Simulation summary

* ordered Mg0.75Cd0.25Te in P-43m, tungsten substitutional on magnesium, chemically ordered alloy: DFT-HSE06 300 K emission peak width (FWHM) for capture of a VBM hole by the 0 charge state 0.29 eV
* CH3CHI adsorbed on Mo(110) with an Br precoverage of 5.3 nm⁻², 1.12 nm² surface supercell: rev-vdW-DF2 (remark: this method missed its lab check on clean surfaces; an adsorbed state may be short-lived) E_f [CH4(g)/HI(g)/H2(g) reference] 3.09 eV
* Pd2Si in P-62m, interstitial Sb: DFT-r2SCAN partial charge on antimony from Bader analysis 0.53 e, Sb site moment, m(Sb) 0 μ_B, relaxation volume 26.1 Å3, minimum Sb-Pd distance 2.52 Å, minimum Sb-Si distance 2.96 Å
* non-crystalline Ga-Zn oxide of metal composition Ga:Zn = 1:2, O atom (neighbours Ga at 1.89 Å (which has 4 O), Ga at 1.92 Å (4 O), Zn at 2.04 Å (4 O), Zn at 2.06 Å (4 O)), quenched structure 3, no defects, broadening of 1 eV, energy axis shifted so the ZnO peak matches experiment: r²SCAN with half a core hole (remark: not checked against measurements; a learned potential made the glass) O K-edge peak absorption cross section (single peak) 1.68 Mb
* reaction Si2Cl6* → 2 SiCl3* on Si-terminated tetragonal MoSi2(112) precovered with 3.2 N(CH3)2 per nm², 1.24 nm² surface supercell: harmonic transition-state theory on RPBE//rev-vdW-DF2 (remark: DFT didn't follow the whole path; may be too fast, as any rise to the separated fragments isn't counted; further bonds break past the saddle) log₁₀ of the reaction probability per gas-surface collision at 300 °C, without blocking by the layer -42.7
* glassy In2O3, O atom (bonded to 3 In; 3.56 Å from the defect) at interstitial H (charge -1; as H on metal; nearest metals In at 1.9 Å, In at 2.7 Å, In at 2.9 Å, In at 3.1 Å and In at 3.2 Å): DFT-r2SCAN (remark: not checked against measurements; a learned potential made the glass; usually not the lowest form at this charge; without the cell's charged background, about 0.2 eV higher per unit of positive charge; with the core hole its sign may differ) initial-state contribution to the O 1s binding energy shift from the average over O atoms in the defect-free film -0.24 eV, initial-state O 1s core-level binding energy shift relative to the same atom in the defect-free structure 0.04 eV
* amorphous SiO2 with 4.1 OH per nm², etch step (*O)3Si(OH) + HF(g) + HF(g) → (*O)2SiF(OH) + *OH + HF(g) (HF breaking the Si-O back bond, with a second HF as the proton's relay), at a site where one Si atom starts bonded to O at 1.60, O at 1.63, O at 1.64, O at 1.64 Å, 1.45 nm² cell: transition-state theory on ωB97M-V//r²SCAN+rVV10 with a CCSD(T) cluster correction (remark: r2SCAN+rVV10 missed its lab check on barriers; one patch of a glass that a learned potential made; one site of one small amorphous model; the surface is metastable, as it has a lower form) log10 of the rate coefficient in s⁻¹ for crossing the activation barrier from the adsorbed state, 25 °C -11.6, log10 of the rate coefficient in s⁻¹ for crossing the activation barrier from the adsorbed state, 250 °C -1.5, log10 of the rate coefficient in s⁻¹ for crossing the activation barrier from the adsorbed state, 600 °C 3.9
* SiH3(NiPr2) on unpassivated, bare Pd(111), undissociated, 0.95 molecules/nm²: r²SCAN+rVV10 (remark: at best metastable, as a reacted form is lower in r2SCAN+rVV10) Bader charge on the adsorbate (net, positive for electron loss) 0.03 e, Φ(with adsorbate) − Φ(without adsorbate) -0.42 eV
* bromine-passivated Si(100)-2×1 surface with one bromine atom on each dimer atom, etch step (*Si)2(*SiBr)SiBr + MeOH(g) → (*Si)2(*SiBr)Si(OCH3) + HBr(g) (MeOH replacing Br), 1.18 nm² supercell: HSE06-D3(BJ)//r²SCAN+rVV10 with a ωB97M-V cluster correction (remark: not checked against measurements) adsorption energy ΔE_ads of the unreacted species (more negative = more strongly bound) -0.21 eV, E_rxn (non-interacting products minus non-interacting reactants) 0.15 eV, reaction energy from separated reactants to adsorbed products -0.08 eV, E_des of the gaseous product 0.23 eV
* aqueous conversion of [VCl2(OH)2(H2O)2]⁻ (octahedral, triplet) to [VCl2(OH)2(H2O)]⁻ (trigonal bipyramidal, triplet), reaction balanced with liquid water: LC-ωPBE-D3(BJ)/SMD//B3LYP-D4 with no outer waters (remark: not checked against measurements) standard free energy change ΔG° at 25 °C -10.4 kJ mol⁻¹
* monoclinic zirconium oxide, defect pair of fluorine at an interstitial site and a lanthanum substitutional on zirconium, charge -2, atom: Zr with 7 O at 2.01 to 2.32 Å and 1 F at 2.25 Å, 2.3 Å from the defect: HSE06 ΔSCF on r²SCAN geometries (remark: such values missed their lab check, which had only other elements) Zr 3d BE shift vs. pristine crystal -0.36 eV
* wurtzite AlN in P63mc, Li on Al's site next to O on N's site, charge +1, spin 1, about Cs symmetry, nucleus: Al with 4 N at 1.87 to 1.89 Å, 1.89 Å from the atom with the most spin, mean of 2 alike, the lower in isotropic coupling's size of 2 such: PBEsol on HSE06 geometries ²⁷Al C_Q 2.78 MHz, spin density integrated over the atom's Voronoi cell 0.002 electrons